ordered Al$_{0.5}$Ga$_{0.5}$Te$_{0.25}$Se$_{0.25}$S$_{0.5}$, nanosheet / SCAN (remark: doubtful: it includes the strain energy of another functional's geometry) / enthalpy of mixing from the two-dimensional end members Ga$_{4}$TeSeS$_{2}$ and Al$_{4}$TeSeS$_{2}$ of the same structure type: -26.46 meV per atom